DFT results

HSE06 predicts that MgB(11-20) in R-3m (6.2 Å thick layer) (remark: doubtful) has a density of electronic states g(E) within roughly 0.2 eV on either side of the Fermi level of 0.245 states/eV per atom.

r2SCAN predicts that IrSr6Ba8(0001) in R-3 (14.1 Å thick layer) has a density of electronic states g(E) within roughly 0.2 eV on either side of the Fermi level of 1.209 states/eV per atom.

MS1 gives InLa3Mg2 in P4/mmm a density of electronic states g(E) within roughly 0.2 eV on either side of the Fermi level of 1.149 states/eV per atom.

BEEF-vdW gives IrFe7 in I4/mmm a density of electronic states g(E) within roughly 0.2 eV on either side of the Fermi level of 0.781 states/eV per atom, a spin polarization near EF of 20.72 % and a largest atomic spin magnetic moment of 2.599 Bohr magnetons.

r2SCAN gives the (110) surface of BaPt3As in Cmcm (10.9 Å film) a density of electronic states g(E) within roughly 0.2 eV on either side of the Fermi level of 0.383 states/eV per atom.

PBEsol predicts that CoMnGe(010) in Pnma (7.4 Å thick layer) has a density of electronic states g(E) within roughly 0.2 eV on either side of the Fermi level of 0.676 states/eV per atom, a spin polarization near EF of -23.81 % and a largest atomic spin magnetic moment of 3.370 Bohr magnetons.

r2SCAN+rVV10 gives Ru4NbTi3(110) in P4/mmm (4.3 Å thick layer) (remark: doubtful) a density of electronic states g(E) within roughly 0.2 eV on either side of the Fermi level of 0.666 states/eV per atom.

r2SCAN+rVV10 gives In4Ni2Mg in R-3m a density of electronic states g(E) within roughly 0.2 eV on either side of the Fermi level of 0.448 states/eV per atom.

r2SCAN predicts that SnGaTi4(11-20) in P-6m2 (9.2 Å thick layer) has a density of electronic states g(E) within roughly 0.2 eV on either side of the Fermi level of 1.084 states/eV per atom.

HSE12s gives YTe2(100) in P4/nmm (11.0 Å thick layer) (remark: doubtful) a density of electronic states g(E) within roughly 0.2 eV on either side of the Fermi level of 0.379 states/eV per atom.

r2SCAN predicts that a film, in (110) orientation, of FeNi (parent-cubic {110} orientation, thickness of about 10 Å, with replacement of the outermost iron by molybdenum) (remark: doubtful) has a density of electronic states g(E) within roughly 0.2 eV on either side of the Fermi level of 0.944 states/eV per atom, a spin polarization near EF of -43.43 % and a largest atomic spin magnetic moment of 3.071 Bohr magnetons.

PBEsol predicts that Sn7In2(10-11) in P-31m (8.5 Å thick layer) has a density of electronic states g(E) within roughly 0.2 eV on either side of the Fermi level of 0.516 states/eV per atom.